Simulation summary

| Formula | System | Method | Remark | Ir 4f7/2 XPS peak position on a Fermi-referenced binding-energy scale calibrated with one measured line [eV] | Ir 4f7/2 BE shift from the substrate signal [eV] | Initial-state contribution to the Ir 4f7/2 core-level shift relative to the substrate peak [eV] | Final-state term of ΔEB(Ir 4f7/2) relative to the substrate peak [eV] |
|---|---|---|---|---|---|---|---|
| uncovered (111) face of iridium | surface Ir atom (bonded to 9 Ir, and to Si of the adsorbate; 0.1 Å above the adsorbate-free surface's top heavy atom) beside reacted SiCl4 (split into Cl3Si (on Ir) and Cl (on Ir)), coverage 0.98 × 10¹⁴ cm⁻² | r²SCAN ΔSCF on r²SCAN+rVV10 geometries | its lab check passed, but had no case like this; other products may be lower | 60.58 | -0.23 | -0.48 | 0.25 |